Calculated properties

compound & space group & theory & Fermi-level density of states [per eV per atom] \\
\hline
tetragonal La$_{2}$Rh$_{4}$Sn$_{3}$As & P$\bar{4}$m2 & r²SCAN & 0.51 \\